Calculated properties

We ran ωB97X-D3(BJ) on gaseous HfCl4(OMe2)⁺ (doublet, cation of: tetrachloro(dimethyl ether)hafnium) and found that its distance from the Hf centre to the nearest ligand Cl atom is 2.289 angstrom, its maximum centre-to-ligand Hf–Cl distance is 2.461 angstrom, its r(Hf-O) is 2.145 angstrom, its smallest Cl–Hf–Cl bond angle is 63 degrees, its θ$_{max}$(Cl–Hf–Cl) is 124 degrees and its minimum Cl-Hf-O angle is 85 degrees.